{"compound": "AlCa8Ga15O32", "space_group": "Pm", "method": "r2SCAN meta-GGA", "density [g/cm³]": 5.53, "energy above the convex hull of competing phases [meV per atom]": 11, "cohesive energy (E_coh) [eV/atom]": 5.25}
{"compound": "HgSn11Se22", "space_group": "P-1", "method": "r2SCAN+rVV10", "net spin moment [Bohr magnetons per atom]": 0.0}
{"compound": "As2Be2Ca", "space_group": "P-3m1", "method": "r2SCAN+rVV10, from the elastic constants", "compressional wave speed in the polycrystal [km/s]": 6.18, "shear-wave speed in the polycrystal [km/s]": 3.74, "Debye characteristic temperature from elastic data [K]": 470}
{"compound": "O12Te2Ti3", "space_group": "P321", "method": "r2SCAN meta-GGA", "bulk modulus B [GPa]": 93}
{"compound": "HfS3Zr", "space_group": "C2/m", "method": "r2SCAN meta-GGA", "net spin moment [Bohr magnetons per atom]": 0.0}
{"compound": "BiInF8", "space_group": "P21/c", "method": "HSE06+D3", "theoretical E_g^dir [eV]": 4.92, "theoretical SOC-corrected band gap [eV]": 4.94, "density [g/cm³]": 5.36, "energy above the convex hull of competing phases [meV per atom]": 7}
{"compound": "Hg2Nb6Zn", "space_group": "I4/mmm", "method": "r2SCAN+rVV10, with faces that a learned potential relaxed and DFT didn't", "E_f (5 nm NP, from slabs relaxed by MLIP, not DFT) [eV/atom]": 0.294}
{"compound": "Cd2In2Se5", "space_group": "R3m", "method": "r2SCAN+U+rVV10", "bulk modulus B [GPa]": 44}